DFT results

* gas-phase reaction ZnCl2(CO) → ZnCl2 + CO: PBE0-D3(BJ) Zn-C distance to the leaving ligand in the reactant 2.486 Å, total Wiberg-Mayer bond order to the leaving ligand 0.09, relaxed force constant of the bond that breaks 11 N/m, Bader charge on the leaving ligand in the reactant 0.05 e, electronic dissociation energy to unrelaxed fragments 27 kJ/mol
* gas-phase reaction ZnEtCl → ZnCl + Et: PBE0-D3(BJ) Zn-C distance to the leaving ligand in the reactant 1.925 Å, total Wiberg-Mayer bond order to the leaving ligand 0.65, relaxed force constant of the bond that breaks 227 N/m, Bader charge on the leaving ligand in the reactant -0.30 e, electronic dissociation energy to unrelaxed fragments 322 kJ/mol